DFT results

[r2SCAN] WNbTe4, free-standing 2D crystal, +3% biaxial strain in its plane: ΔE vs. the undeformed cell = 16.86 meV/atom, mean in-plane stress (σxx + σyy)/2 (negative in compression) = 2.398 N/m
[PBEsol] Nb3ZrSi4 in No. 47: ρ = 6.292 g/cm³, mean NN distance = 2.606 Å, unit-cell parameter a = 3.613 Å, unit cell dimension b = 4.648 Å, cell length c = 7.579 Å, mean distance d_avg of the 10 nearest atoms from the Nb site = 2.819 Å
[rVV10] SnCd3Se2Te2 in Pm: E_f = -0.4 eV per atom
[PBEsol] rock-salt ZrN in Fm-3m: unit-cell parameter a = 4.552 Å, ρ = 7.410 g/cm³, mean NN distance = 2.276 Å, shortest N–X distance (X in the first shell) = 2.276 Å, longest N bond length in the first coordination shell = 2.276 Å [lab value: a = 4.57 Å (face-centred cubic, powder, X-ray diffraction), density = 7.349 g/cm³ (NaCl type, X-ray density)]